Zr$_4$SnSe$_5$Te$_5$ in P3m1, #156, neutral Sn-on-Te antisite (site 4 of 5), relative to the pure elements, supercell of 45 atoms / rVV10 / E$_f$: 2.19 eV
LaAuGe in P-6m2, #187, Zn on the Ge site, 1/12 substitution / DFT (PBEsol) / substitution energy E$_{sub}$: 0.69 eV
NiPt$_7$Al$_4$ in Pm, #6 / DFT (PBEsol) / bulk modulus K: 224 GPa
La$_4$SbSe$_2$S in Imma, #74 / r2SCAN meta-GGA / calculated electronic band gap: 0.00 eV